Computed values

1. Pt-Au-Zn compound Pt3AuZn4 (space group P4/mmm): MACE-MPA-0 (machine-learned potential) mean atomic volume 14.9 Å3/atom
2. Cu2Ge2SSe3 (space group I4/mmm), at 4 GPa: PET-OMat-S (machine-learned potential) mean atomic volume 17.9 Å3/atom